Calculations on Ba2HfO4 [I4/mmm] with RPA on RPBE's orbitals, for r²SCAN+rVV10's lowest face yield an E_surf (RPA) of 0.65 J m-2.

Calculations on a (111)-oriented surface of cubic intermetallic Ca3Pt4Cd8 [Fm-3m, #225] with r2SCAN meta-GGA yield a surface energy γ of 0.8 J m-2.